According to DFT (PBEsol), Ga3MgPr (Cmcm, no. 63) has a PBEsol band gap excluding f states (at the Hubbard-I valence) of 0.0 eV.